Relaxed structures from a DFT study of an adatom of Al on free-standing monolayer SnS (puckered)

They can include metastable forms and reference structures, such as a clean host or a free molecule. Learned potentials proposed many of the starting structures, and made any amorphous part.

A slab (AlS50Sn50, charge +2, net moment 1 μB), relaxed in r2SCAN+rVV10:
101
Lattice="19.7938 0 0 0 21.7673 0 0 0 19" pbc="T T F"
Sn 0.052 4.443 7.601
Sn 15.785 4.442 7.6
Sn 0.037 8.743 7.626
Sn 15.799 8.743 7.626
Sn 3.968 0.027 7.749
Sn 15.843 0.02 7.687
Sn 19.788 0.02 7.686
Sn 3.981 4.335 7.717
Sn 7.919 4.318 7.735
Sn 11.857 4.334 7.717
Sn 7.919 8.647 7.738
Sn 3.998 8.676 7.702
Sn 11.839 8.676 7.702
Sn 0.027 13.01 7.664
Sn 3.997 13.02 7.727
Sn 11.84 13.02 7.728
Sn 15.81 13.01 7.665
Sn 0.035 17.302 7.663
Sn 15.801 17.303 7.664
Sn 11.869 0.027 7.75
Sn 7.918 13.016 7.767
Sn 3.977 17.407 7.759
Sn 7.918 17.408 7.774
Sn 11.859 17.407 7.759
Sn 7.919 21.746 7.753
S 17.815 19.973 7.933
S 17.815 7.025 8.038
S 17.815 2.764 8.067
S 1.991 6.96 8.137
S 13.846 6.96 8.137
S 2.011 11.283 8.14
S 13.825 11.284 8.14
S 17.815 11.288 8.092
S 17.815 15.614 8.115
S 1.942 20.068 8.145
S 13.895 20.068 8.146
S 1.946 2.63 8.168
S 5.933 2.596 8.207
S 9.904 2.596 8.207
S 13.891 2.629 8.169
S 5.939 6.91 8.188
S 9.898 6.91 8.188
S 5.954 11.269 8.205
S 9.883 11.269 8.205
S 2.003 15.63 8.18
S 13.834 15.631 8.181
S 5.937 15.676 8.213
S 9.9 15.676 8.214
S 5.918 20.04 8.217
S 9.919 20.041 8.217
S 15.905 0.547 10.249
S 19.725 0.548 10.249
S 15.885 4.894 10.161
S 19.746 4.893 10.161
S 15.841 9.136 10.175
S 19.79 9.135 10.175
S 0.005 13.424 10.21
S 15.832 13.424 10.211
S 15.84 17.8 10.233
S 19.791 17.799 10.233
S 7.918 0.424 10.298
S 3.908 0.483 10.299
S 11.928 0.483 10.3
S 3.926 4.779 10.267
S 7.919 4.756 10.283
S 11.912 4.778 10.267
S 3.947 9.089 10.254
S 7.918 9.072 10.287
S 11.89 9.089 10.254
S 3.968 13.445 10.275
S 11.868 13.445 10.276
S 7.918 13.474 10.309
S 3.916 17.88 10.293
S 7.918 17.852 10.316
S 11.92 17.88 10.294
Sn 17.816 19.315 10.349
Sn 17.816 3.014 10.586
Sn 17.815 6.809 10.583
Sn 17.815 10.901 10.635
Sn 5.96 2.16 10.746
Sn 9.877 2.16 10.746
Sn 2.064 2.346 10.709
Sn 13.773 2.347 10.711
Sn 5.963 6.496 10.727
Sn 9.875 6.496 10.727
Sn 2.056 6.641 10.674
Sn 13.781 6.64 10.674
Sn 5.948 10.818 10.736
Sn 9.889 10.818 10.737
Sn 1.99 10.869 10.677
Sn 13.846 10.869 10.677
Sn 1.995 15.146 10.71
Sn 13.842 15.146 10.711
Sn 17.815 15.132 10.658
Sn 5.942 15.203 10.743
Sn 9.894 15.203 10.744
Sn 1.992 19.652 10.68
Sn 13.845 19.652 10.681
Sn 5.937 19.58 10.751
Sn 9.899 19.579 10.751
Al 17.816 0.054 11.4

A slab (AlS50Sn50, net moment 1 μB), relaxed in r2SCAN+rVV10:
101
Lattice="19.7938 0 0 0 21.7673 0 0 0 19" pbc="T T F"
Sn 19.762 0.014 7.239
Sn 3.997 4.384 7.235
Sn 3.985 8.701 7.226
Sn 7.939 8.703 7.239
Sn 15.811 8.715 7.246
Sn 19.791 8.715 7.231
Sn -0.002 13.042 7.25
Sn 3.965 13.044 7.247
Sn 11.849 13.064 7.248
Sn 7.928 0.003 7.33
Sn 3.945 0.076 7.335
Sn 7.939 4.327 7.29
Sn 11.889 4.32 7.305
Sn 0.009 4.403 7.266
Sn 15.815 4.36 7.278
Sn 11.864 8.7 7.251
Sn 7.911 13.049 7.252
Sn 15.815 13.059 7.25
Sn 3.942 17.428 7.326
Sn 11.857 17.416 7.303
Sn 15.795 17.362 7.339
Sn 19.76 17.365 7.324
Sn 7.898 17.463 7.323
Sn 15.884 0.005 7.426
Sn 11.925 21.745 7.37
S 5.941 2.602 7.727
S 9.912 2.586 7.75
S 2.004 2.691 7.699
S 17.816 2.674 7.743
S 1.987 6.983 7.666
S 5.958 6.965 7.68
S 9.902 6.953 7.69
S 13.845 6.971 7.701
S 17.8 6.989 7.678
S 1.989 11.306 7.666
S 5.942 11.311 7.671
S 9.863 11.3 7.671
S 13.832 11.33 7.673
S 17.807 11.318 7.672
S 13.804 15.617 7.667
S 17.806 15.622 7.716
S 1.981 15.667 7.724
S 5.913 15.713 7.725
S 9.866 15.716 7.718
S 1.905 20.073 7.653
S 13.871 2.598 7.773
S 9.91 20.03 7.773
S 13.92 20.024 7.821
S 5.901 20.074 7.756
S 17.897 20.057 7.86
S 0.043 0.7 9.787
S 3.974 4.837 9.766
S 7.924 4.797 9.81
S 11.876 4.805 9.826
S 15.838 4.832 9.806
S 0.008 4.863 9.796
S 0 9.148 9.762
S 3.969 9.141 9.756
S 7.918 9.136 9.769
S 11.866 9.156 9.778
S 15.819 9.166 9.773
S 0.01 13.445 9.785
S 3.97 13.46 9.78
S 7.898 13.497 9.784
S 11.834 13.474 9.769
S 15.819 13.476 9.785
S 11.879 17.823 9.845
S 7.916 0.44 9.861
S 11.894 0.433 9.895
S 3.912 0.485 9.867
S 15.895 0.499 9.948
S 15.769 17.637 9.869
S 0.01 17.72 9.885
S 3.908 17.895 9.872
S 7.883 17.884 9.857
Sn 1.89 19.538 10.132
Sn 9.896 6.542 10.227
Sn 2.001 6.594 10.204
Sn 5.966 6.561 10.215
Sn 13.837 6.56 10.235
Sn 17.814 6.6 10.214
Sn 1.987 10.878 10.198
Sn 5.946 10.869 10.206
Sn 9.894 10.892 10.207
Sn 13.837 10.908 10.208
Sn 17.808 10.889 10.203
Sn 1.974 15.169 10.249
Sn 5.929 15.21 10.241
Sn 9.9 15.206 10.24
Sn 17.804 15.183 10.248
Sn 13.875 15.269 10.22
Sn 5.941 2.187 10.263
Sn 9.913 2.17 10.285
Sn 13.861 2.181 10.313
Sn 2.07 2.392 10.265
Sn 17.748 2.39 10.29
Sn 13.918 19.467 10.327
Sn 5.923 19.642 10.284
Sn 9.907 19.571 10.296
Sn 17.95 19.553 10.381
Al 0.197 21.187 11.774

A slab (AlS50Sn50, net moment 1 μB), relaxed in r2SCAN+rVV10:
101
Lattice="19.7938 0 0 0 21.7673 0 0 0 19" pbc="T T F"
Sn 0.019 13.03 7.324
Sn 15.791 13.023 7.325
Sn 15.793 17.336 7.333
Sn 0.038 4.409 7.438
Sn 0.019 8.741 7.387
Sn 4.029 8.683 7.422
Sn 15.776 8.71 7.373
Sn 4.013 13.039 7.368
Sn 7.939 13.041 7.395
Sn 11.826 13.034 7.366
Sn 0.023 17.35 7.353
Sn 3.983 17.426 7.409
Sn 7.922 17.441 7.424
Sn 11.853 17.423 7.403
Sn 3.94 0.01 7.545
Sn 7.916 0.032 7.541
Sn 11.899 0.047 7.539
Sn 7.938 8.611 7.487
Sn 11.858 8.626 7.465
Sn 19.76 21.729 7.493
Sn 15.871 21.763 7.487
Sn 3.922 4.321 7.619
Sn 7.907 4.303 7.605
Sn 11.934 4.295 7.604
Sn 15.899 4.358 7.596
S 17.807 15.625 7.748
S 17.805 19.929 7.672
S 17.789 7.052 7.842
S 2.019 11.313 7.786
S 5.974 11.303 7.844
S 9.879 11.275 7.842
S 13.807 11.308 7.803
S 17.807 11.316 7.76
S 2.01 15.649 7.797
S 13.809 15.633 7.785
S 5.958 15.685 7.818
S 9.887 15.682 7.823
S 13.881 20.034 7.841
S 13.855 6.928 7.927
S 2.019 7.024 7.893
S 1.954 19.994 7.864
S 5.934 20.041 7.899
S 9.913 20.08 7.922
S 5.888 2.584 8.039
S 9.921 2.582 8.027
S 13.956 2.578 8.046
S 17.931 2.688 8.036
S 5.945 6.891 7.953
S 9.904 6.865 7.956
S 1.89 2.623 8.074
S 19.773 5.102 9.947
S 0.006 9.222 9.906
S 3.984 9.184 9.943
S 15.815 9.211 9.892
S 0.01 13.467 9.851
S 3.984 13.489 9.896
S 7.926 13.508 9.921
S 11.85 13.484 9.895
S 15.815 13.468 9.852
S 15.807 17.731 9.881
S 19.79 17.743 9.909
S 3.955 17.816 9.94
S 11.894 17.84 9.93
S 7.927 9.124 9.998
S 11.868 9.142 9.976
S 7.921 17.842 9.957
S 19.686 0.17 10.083
S 3.878 0.337 10.082
S 15.917 0.295 10.051
S 7.903 0.406 10.088
S 11.958 0.411 10.09
S 7.915 4.749 10.131
S 3.901 4.823 10.134
S 11.927 4.762 10.124
S 15.913 4.869 10.109
Sn 17.806 19.351 10.147
Sn 2.003 10.947 10.327
Sn 13.824 10.917 10.346
Sn 17.8 10.957 10.305
Sn 2 15.199 10.324
Sn 5.952 15.247 10.349
Sn 13.831 15.2 10.321
Sn 17.806 15.183 10.285
Sn 2.043 6.732 10.443
Sn 17.777 6.79 10.398
Sn 5.975 10.897 10.382
Sn 9.896 10.878 10.382
Sn 9.895 15.241 10.354
Sn 9.91 19.546 10.432
Sn 1.977 19.575 10.397
Sn 5.911 19.572 10.422
Sn 13.888 19.594 10.373
Sn 5.856 2.071 10.549
Sn 9.921 2.11 10.542
Sn 5.939 6.51 10.497
Sn 9.917 6.484 10.498
Sn 13.885 6.556 10.475
Sn 14.002 2.106 10.556
Sn 1.776 2.197 10.585
Sn 18.421 2.672 10.557
Al 17.716 21.75 11.676

A slab (AlS50Sn50, net moment 1 μB), relaxed in r2SCAN+rVV10:
101
Lattice="19.7938 0 0 0 21.7673 0 0 0 19" pbc="T T F"
Sn 15.852 0.026 7.401
Sn 19.767 0.025 7.397
Sn 0.048 4.411 7.36
Sn 15.78 4.411 7.366
Sn 0.038 8.723 7.368
Sn 4.027 8.692 7.444
Sn 15.788 8.723 7.372
Sn 0.033 13.021 7.37
Sn 15.792 13.022 7.374
Sn 4.022 13.053 7.437
Sn 11.812 13.056 7.444
Sn 0.03 17.334 7.367
Sn 15.793 17.335 7.37
Sn 3.955 0.033 7.496
Sn 7.919 0.025 7.527
Sn 11.879 0.036 7.501
Sn 3.973 4.333 7.499
Sn 7.92 4.335 7.528
Sn 11.864 4.337 7.507
Sn 7.921 8.67 7.493
Sn 11.81 8.695 7.452
Sn 7.922 13.077 7.486
Sn 3.986 17.446 7.472
Sn 7.92 17.465 7.504
Sn 11.848 17.45 7.477
S 17.812 19.995 7.613
S 17.813 2.717 7.718
S 2.006 6.974 7.846
S 17.813 7.009 7.771
S 2.024 11.301 7.821
S 13.807 11.296 7.828
S 17.812 11.31 7.781
S 13.819 15.647 7.847
S 17.811 15.624 7.778
S 2.01 15.652 7.843
S 1.933 20.056 7.842
S 13.898 20.051 7.846
S 1.94 2.604 7.904
S 13.893 2.599 7.912
S 5.947 6.891 7.917
S 9.887 6.889 7.92
S 13.828 6.969 7.855
S 5.967 11.289 7.897
S 9.869 11.283 7.901
S 5.943 15.698 7.903
S 9.892 15.696 7.907
S 5.923 20.046 7.935
S 9.912 20.044 7.938
S 5.925 2.575 7.95
S 9.911 2.574 7.954
S 15.877 4.841 9.911
S 19.756 4.843 9.907
S 15.838 9.147 9.904
S 19.791 9.147 9.9
S 0.005 13.445 9.901
S 15.828 13.445 9.905
S 15.855 17.78 9.918
S 19.771 17.782 9.917
S 3.876 0.435 10.037
S 11.956 0.437 10.042
S 15.984 0.462 9.969
S 19.646 0.462 9.967
S 3.911 4.767 10.03
S 11.92 4.771 10.036
S 3.956 9.117 9.977
S 7.914 9.102 10.023
S 11.876 9.117 9.985
S 3.964 13.478 9.971
S 7.915 13.515 10.017
S 11.867 13.478 9.978
S 3.903 17.879 10.003
S 7.915 17.874 10.039
S 11.928 17.883 10.007
S 7.915 0.434 10.064
S 7.915 4.747 10.062
Sn 17.814 19.426 10.075
Sn 17.83 2.688 10.271
Sn 17.819 6.699 10.309
Sn 17.817 10.921 10.318
Sn 17.815 15.193 10.316
Sn 1.911 2.23 10.435
Sn 13.932 2.218 10.442
Sn 1.983 6.605 10.377
Sn 13.859 6.592 10.386
Sn 5.933 10.849 10.425
Sn 9.894 10.844 10.43
Sn 1.975 10.897 10.353
Sn 13.86 10.89 10.361
Sn 1.972 15.201 10.369
Sn 5.923 15.237 10.427
Sn 9.904 15.234 10.432
Sn 13.863 15.197 10.375
Sn 1.928 19.648 10.369
Sn 13.908 19.642 10.373
Sn 5.902 2.149 10.477
Sn 9.927 2.146 10.48
Sn 5.92 6.489 10.45
Sn 9.907 6.487 10.454
Sn 5.906 19.592 10.459
Sn 9.921 19.59 10.463
Al 17.816 21.758 11.64

A slab (AlS50Sn50, charge +1), relaxed in r2SCAN+rVV10:
101
Lattice="19.7938 0 0 0 21.7673 0 0 0 19" pbc="T T F"
Sn 0.047 4.418 7.328
Sn 15.782 4.418 7.325
Sn 15.857 0.047 7.389
Sn 19.768 0.052 7.392
Sn 3.963 4.326 7.449
Sn 0.023 8.718 7.37
Sn 3.99 8.686 7.424
Sn 11.844 8.687 7.423
Sn 15.811 8.719 7.371
Sn 0.017 13.021 7.387
Sn 3.981 13.038 7.433
Sn 11.852 13.037 7.433
Sn 15.818 13.021 7.387
Sn 0.021 17.34 7.371
Sn 15.813 17.341 7.372
Sn 3.948 0.022 7.452
Sn 11.885 0.018 7.452
Sn 7.918 4.327 7.463
Sn 11.871 4.326 7.451
Sn 7.917 8.661 7.453
Sn 7.915 13.046 7.462
Sn 3.963 17.429 7.455
Sn 7.917 17.431 7.47
Sn 11.868 17.428 7.456
Sn 7.916 21.763 7.465
S 17.814 20.019 7.631
S 17.812 2.722 7.684
S 1.998 6.97 7.846
S 13.835 6.972 7.849
S 17.816 6.989 7.778
S 2.004 11.297 7.845
S 13.832 11.297 7.845
S 17.814 11.299 7.815
S 17.815 15.633 7.812
S 1.928 20.075 7.849
S 13.904 20.07 7.848
S 1.949 2.608 7.885
S 5.931 2.594 7.908
S 9.904 2.593 7.909
S 13.884 2.609 7.887
S 5.941 6.922 7.89
S 9.893 6.925 7.891
S 5.952 11.302 7.892
S 9.879 11.303 7.891
S 1.996 15.656 7.864
S 5.93 15.701 7.897
S 9.902 15.698 7.897
S 13.837 15.656 7.862
S 5.92 20.046 7.907
S 9.913 20.046 7.908
S 15.855 4.841 9.874
S 19.771 4.837 9.878
S 15.838 9.133 9.909
S 19.792 9.134 9.908
S 0.004 13.455 9.922
S 15.831 13.458 9.922
S 15.851 17.818 9.923
S 19.778 17.821 9.921
S 7.917 0.433 10.004
S 11.927 0.449 9.997
S 3.907 0.452 9.997
S 15.984 0.522 9.959
S 19.64 0.525 9.962
S 3.934 4.771 9.985
S 7.918 4.758 10.002
S 11.899 4.774 9.985
S 3.96 9.116 9.964
S 7.916 9.105 9.989
S 11.873 9.119 9.963
S 3.962 13.478 9.972
S 7.915 13.505 9.997
S 11.871 13.476 9.972
S 3.913 17.891 9.99
S 7.916 17.867 10.007
S 11.918 17.889 9.99
Sn 17.814 19.433 10.087
Sn 17.815 2.655 10.242
Sn 17.813 6.642 10.317
Sn 1.967 2.223 10.42
Sn 5.935 2.162 10.44
Sn 9.901 2.16 10.441
Sn 13.87 2.216 10.423
Sn 5.942 6.499 10.425
Sn 9.893 6.499 10.426
Sn 2.002 6.562 10.378
Sn 13.831 6.564 10.381
Sn 5.943 10.846 10.422
Sn 9.89 10.847 10.422
Sn 1.983 10.863 10.38
Sn 13.85 10.862 10.379
Sn 17.815 10.876 10.354
Sn 1.981 15.184 10.394
Sn 5.935 15.23 10.424
Sn 9.898 15.228 10.424
Sn 13.85 15.185 10.392
Sn 17.814 15.175 10.353
Sn 1.965 19.635 10.374
Sn 5.931 19.598 10.437
Sn 9.901 19.597 10.438
Sn 13.869 19.633 10.374
Al 17.807 0.008 11.675

A slab (AlS50Sn50, charge +1), relaxed in r2SCAN+rVV10:
101
Lattice="19.7938 0 0 0 21.7673 0 0 0 19" pbc="T T F"
Sn -0.001 0.044 7.206
Sn -0.001 17.303 7.24
Sn 3.986 0.073 7.33
Sn 15.807 0.072 7.331
Sn 0 4.401 7.321
Sn 3.983 4.373 7.315
Sn 15.81 4.372 7.315
Sn 0 8.696 7.323
Sn 3.977 8.695 7.341
Sn 15.816 8.694 7.34
Sn -0.001 13 7.323
Sn 3.974 13.025 7.348
Sn 15.819 13.024 7.347
Sn 7.926 21.764 7.345
Sn 11.866 21.763 7.345
Sn 7.925 4.342 7.356
Sn 11.867 4.342 7.355
Sn 7.929 8.686 7.365
Sn 11.863 8.686 7.365
Sn 7.922 13.057 7.385
Sn 11.871 13.057 7.384
Sn 3.959 17.406 7.356
Sn 7.917 17.432 7.381
Sn 11.877 17.432 7.38
Sn 15.834 17.407 7.357
S 1.937 20.086 7.615
S 17.857 20.087 7.619
S 5.934 2.606 7.787
S 9.897 2.598 7.797
S 13.858 2.607 7.786
S 1.984 2.652 7.752
S 17.81 2.652 7.752
S 9.896 6.936 7.804
S 1.989 6.965 7.766
S 5.951 6.952 7.794
S 13.842 6.952 7.793
S 17.805 6.964 7.766
S 1.989 11.291 7.775
S 5.96 11.306 7.805
S 9.897 11.33 7.821
S 13.833 11.305 7.805
S 17.804 11.29 7.774
S 1.997 15.64 7.758
S 17.795 15.639 7.758
S 5.919 15.701 7.819
S 9.897 15.703 7.821
S 13.875 15.703 7.819
S 9.896 20.025 7.807
S 5.918 20.054 7.783
S 13.875 20.055 7.782
S 0.001 0.597 9.801
S 0 17.812 9.768
S 3.918 0.448 9.878
S 7.911 0.431 9.885
S 11.883 0.431 9.884
S 15.875 0.449 9.877
S 0 4.807 9.859
S 3.953 4.788 9.856
S 7.914 4.763 9.895
S 11.879 4.764 9.894
S 15.839 4.788 9.855
S 0 9.119 9.86
S 3.965 9.125 9.878
S 7.924 9.119 9.904
S 11.869 9.118 9.904
S 15.828 9.123 9.877
S -0.001 13.457 9.856
S 3.958 13.47 9.885
S 7.913 13.516 9.922
S 11.881 13.516 9.921
S 15.835 13.47 9.884
S 3.897 17.92 9.909
S 7.892 17.883 9.914
S 11.901 17.884 9.913
S 15.896 17.921 9.909
Sn 1.94 19.564 10.089
Sn 17.854 19.562 10.092
Sn 5.946 2.168 10.319
Sn 9.896 2.17 10.33
Sn 13.846 2.168 10.319
Sn 2.078 2.336 10.291
Sn 17.716 2.335 10.291
Sn 1.981 6.55 10.302
Sn 5.952 6.516 10.326
Sn 9.896 6.5 10.338
Sn 13.84 6.517 10.325
Sn 17.811 6.549 10.301
Sn 1.981 10.852 10.312
Sn 5.942 10.854 10.336
Sn 9.896 10.853 10.35
Sn 13.851 10.853 10.336
Sn 17.811 10.851 10.312
Sn 1.971 15.181 10.296
Sn 5.93 15.215 10.345
Sn 13.862 15.214 10.344
Sn 17.821 15.181 10.296
Sn 9.897 19.596 10.346
Sn 5.948 19.659 10.32
Sn 13.844 19.661 10.319
Sn 9.897 15.256 10.351
Al 0.003 21.071 11.794

A slab (AlS50Sn50, charge +1), relaxed in HSE06:
101
Lattice="19.8228 0 0 0 22.1929 0 0 0 19" pbc="T T F"
Sn 0.056 4.511 7.323
Sn 15.802 4.511 7.323
Sn 3.958 0.022 7.446
Sn 11.901 0.021 7.446
Sn 15.881 0.041 7.377
Sn 19.8 0.042 7.378
Sn 3.973 4.408 7.441
Sn 11.886 4.407 7.441
Sn 0.025 8.889 7.373
Sn 4.002 8.857 7.423
Sn 11.856 8.857 7.423
Sn 15.834 8.889 7.373
Sn 0.017 13.269 7.394
Sn 3.989 13.294 7.441
Sn 11.869 13.294 7.441
Sn 15.842 13.27 7.393
Sn 0.015 17.673 7.37
Sn 15.844 17.673 7.37
Sn 7.93 4.407 7.455
Sn 7.929 8.827 7.451
Sn 7.929 13.308 7.467
Sn 3.966 17.767 7.458
Sn 7.929 17.779 7.476
Sn 11.893 17.767 7.458
Sn 7.929 22.185 7.46
S 17.84 2.82 7.633
S 17.841 20.445 7.602
S 17.841 7.154 7.727
S 1.957 2.688 7.829
S 13.902 2.688 7.829
S 2.006 7.139 7.791
S 5.954 7.086 7.839
S 9.905 7.086 7.839
S 13.852 7.14 7.791
S 2.009 11.547 7.802
S 13.85 11.547 7.802
S 17.841 11.545 7.774
S 1.992 15.993 7.828
S 13.866 15.993 7.828
S 17.841 15.962 7.773
S 1.933 20.501 7.801
S 13.926 20.499 7.8
S 5.941 2.67 7.851
S 9.918 2.67 7.851
S 5.964 11.562 7.852
S 9.894 11.562 7.852
S 5.938 16.046 7.861
S 9.92 16.045 7.861
S 5.929 20.466 7.858
S 9.929 20.465 7.858
S 16.014 0.569 9.931
S 19.667 0.57 9.932
S 15.875 4.957 9.863
S 19.805 4.956 9.863
S 0 9.336 9.904
S 15.858 9.336 9.903
S 0.002 13.741 9.922
S 15.857 13.742 9.922
S 15.887 18.212 9.911
S 19.795 18.212 9.911
S 3.915 0.491 9.981
S 7.929 0.471 9.99
S 11.944 0.491 9.981
S 3.942 4.891 9.967
S 7.93 4.876 9.985
S 11.917 4.891 9.967
S 3.971 9.323 9.955
S 7.929 9.311 9.978
S 11.888 9.324 9.954
S 3.966 13.775 9.97
S 7.929 13.813 9.993
S 11.892 13.775 9.97
S 3.914 18.28 9.981
S 7.929 18.256 10.003
S 11.944 18.279 9.981
Sn 17.841 19.829 10.045
Sn 17.841 2.669 10.174
Sn 2.002 6.683 10.314
Sn 13.856 6.684 10.314
Sn 17.84 6.747 10.255
Sn 1.988 11.067 10.327
Sn 13.87 11.068 10.327
Sn 17.841 11.077 10.302
Sn 1.98 15.476 10.348
Sn 13.878 15.476 10.348
Sn 17.841 15.463 10.306
Sn 1.962 20.02 10.318
Sn 13.897 20.019 10.318
Sn 5.944 2.205 10.377
Sn 9.915 2.204 10.377
Sn 1.974 2.266 10.356
Sn 13.885 2.264 10.356
Sn 5.95 6.619 10.365
Sn 9.909 6.619 10.365
Sn 5.954 11.053 10.372
Sn 9.904 11.054 10.371
Sn 5.942 15.532 10.378
Sn 9.916 15.532 10.378
Sn 5.938 19.988 10.382
Sn 9.92 19.988 10.382
Al 17.84 22.178 11.677

A slab (AlS50Sn50, charge +1), relaxed in HSE06:
101
Lattice="19.8228 0 0 0 22.1929 0 0 0 19" pbc="T T F"
Sn 0 0.028 7.204
Sn 0.001 17.62 7.221
Sn 3.991 0.07 7.328
Sn 15.832 0.07 7.329
Sn 7.94 4.424 7.349
Sn 11.884 4.423 7.349
Sn 0 4.486 7.319
Sn 3.994 4.455 7.311
Sn 15.829 4.456 7.311
Sn 0 8.857 7.322
Sn 3.983 8.858 7.339
Sn 15.84 8.858 7.339
Sn 0 13.242 7.318
Sn 3.981 13.27 7.344
Sn 15.842 13.269 7.344
Sn 7.939 22.189 7.341
Sn 11.884 22.188 7.34
Sn 7.941 8.851 7.361
Sn 11.881 8.851 7.361
Sn 7.935 13.309 7.386
Sn 11.889 13.309 7.385
Sn 3.96 17.741 7.352
Sn 15.863 17.741 7.353
Sn 7.926 17.777 7.386
Sn 11.897 17.777 7.386
S 1.942 20.506 7.588
S 17.881 20.507 7.587
S 1.989 2.733 7.698
S 5.948 2.684 7.729
S 9.912 2.677 7.742
S 13.876 2.685 7.73
S 17.834 2.734 7.698
S 1.992 7.122 7.713
S 5.961 7.113 7.74
S 13.862 7.113 7.74
S 17.831 7.122 7.713
S 1.994 11.532 7.723
S 17.829 11.532 7.724
S 2.003 15.962 7.704
S 17.821 15.963 7.705
S 5.926 20.479 7.729
S 13.898 20.48 7.73
S 9.911 7.101 7.751
S 5.972 11.552 7.757
S 9.912 11.582 7.778
S 13.852 11.551 7.757
S 5.924 16.042 7.777
S 9.912 16.048 7.779
S 13.898 16.043 7.778
S 9.911 20.446 7.755
S 0.001 18.171 9.739
S 0.001 0.625 9.788
S 0 4.923 9.85
S 3.962 4.904 9.845
S 15.861 4.905 9.846
S 0 13.738 9.844
S 3.934 0.495 9.863
S 7.923 0.469 9.872
S 11.9 0.469 9.872
S 15.891 0.495 9.864
S 7.928 4.885 9.88
S 11.896 4.885 9.88
S 0 9.317 9.851
S 3.972 9.325 9.867
S 7.936 9.322 9.892
S 11.887 9.322 9.892
S 15.851 9.324 9.868
S 3.965 13.756 9.873
S 7.924 13.814 9.913
S 11.9 13.814 9.913
S 15.858 13.756 9.872
S 3.891 18.313 9.894
S 7.9 18.274 9.908
S 11.923 18.275 9.908
S 15.931 18.313 9.895
Sn 17.902 19.929 10.048
Sn 1.92 19.931 10.05
Sn 2.083 2.372 10.224
Sn 17.741 2.373 10.224
Sn 1.987 6.668 10.24
Sn 17.836 6.668 10.24
Sn 1.974 15.466 10.236
Sn 17.849 15.466 10.237
Sn 5.961 2.216 10.255
Sn 9.912 2.21 10.267
Sn 13.863 2.215 10.256
Sn 5.962 6.637 10.264
Sn 9.911 6.623 10.276
Sn 13.861 6.638 10.264
Sn 1.984 11.054 10.252
Sn 5.952 11.058 10.279
Sn 9.911 11.056 10.297
Sn 13.871 11.057 10.279
Sn 17.839 11.054 10.253
Sn 5.934 15.506 10.293
Sn 13.889 15.506 10.294
Sn 9.912 15.554 10.299
Sn 9.911 19.988 10.288
Sn 5.948 20.05 10.26
Sn 13.874 20.051 10.261
Al 19.815 21.505 11.796

A slab (AlS50Sn50, net moment 1 μB), relaxed in HSE06:
101
Lattice="19.8228 0 0 0 22.1929 0 0 0 19" pbc="T T F"
Sn 4.014 4.464 7.243
Sn 3.989 8.847 7.223
Sn 7.953 8.857 7.23
Sn 19.82 8.866 7.24
Sn 3.964 13.272 7.243
Sn 7.913 13.265 7.234
Sn 11.859 13.296 7.243
Sn 19.794 0 7.266
Sn 3.966 0.073 7.338
Sn 7.968 4.399 7.288
Sn 11.92 4.391 7.311
Sn 15.843 4.431 7.298
Sn 0.012 4.483 7.283
Sn 11.894 8.86 7.25
Sn 15.843 8.873 7.256
Sn -0.001 13.285 7.26
Sn 15.844 13.312 7.268
Sn 11.864 17.719 7.309
Sn 19.784 17.702 7.342
Sn 3.943 17.766 7.332
Sn 7.905 17.788 7.33
Sn 7.963 22.19 7.334
Sn 15.798 17.663 7.373
Sn 11.966 22.145 7.398
Sn 15.914 22.173 7.467
S 1.986 7.125 7.621
S 5.965 7.11 7.624
S 9.928 7.116 7.639
S 17.83 7.137 7.644
S 1.989 11.536 7.619
S 5.936 11.531 7.614
S 9.862 11.516 7.604
S 13.864 11.576 7.628
S 17.837 11.562 7.636
S 13.801 15.906 7.619
S 1.925 20.494 7.629
S 5.966 2.679 7.681
S 9.942 2.655 7.711
S 13.897 2.669 7.747
S 17.848 2.741 7.717
S 2.015 2.769 7.668
S 13.876 7.126 7.661
S 17.841 15.947 7.688
S 1.982 16.008 7.692
S 5.915 16.049 7.689
S 9.865 16.027 7.671
S 9.939 20.44 7.737
S 5.924 20.5 7.711
S 13.957 20.416 7.822
S 17.933 20.478 7.888
S 3.971 9.321 9.743
S 7.924 9.323 9.75
S 0.064 0.725 9.793
S 7.948 4.919 9.797
S 11.899 4.927 9.82
S 15.868 4.943 9.817
S 0.013 4.973 9.802
S 3.989 4.951 9.764
S 0.002 9.34 9.761
S 11.889 9.362 9.767
S 15.848 9.365 9.773
S 0.021 13.724 9.786
S 3.974 13.734 9.766
S 11.823 13.716 9.752
S 7.894 13.752 9.758
S 15.849 13.769 9.796
S 11.879 18.161 9.844
S 3.945 0.529 9.858
S 7.943 0.471 9.856
S 11.918 0.464 9.909
S 15.733 17.9 9.894
S 0.029 18.108 9.897
S 3.92 18.294 9.87
S 7.894 18.259 9.853
S 15.916 0.549 9.969
Sn 1.993 11.069 10.143
Sn 5.954 11.053 10.142
Sn 9.906 11.099 10.137
Sn 1.906 19.908 10.091
Sn 5.975 2.229 10.21
Sn 9.94 2.203 10.239
Sn 2.097 2.428 10.216
Sn 2.013 6.708 10.152
Sn 5.985 6.683 10.153
Sn 9.918 6.669 10.168
Sn 13.864 6.679 10.186
Sn 17.845 6.713 10.171
Sn 13.857 11.114 10.153
Sn 17.839 11.086 10.157
Sn 1.983 15.447 10.202
Sn 5.938 15.474 10.188
Sn 9.907 15.455 10.181
Sn 17.835 15.469 10.209
Sn 13.89 15.562 10.172
Sn 9.925 19.932 10.25
Sn 5.947 20.033 10.232
Sn 13.877 2.224 10.282
Sn 17.777 2.425 10.252
Sn 13.941 19.771 10.309
Sn 18.007 19.937 10.404
Al 0.238 21.601 11.777
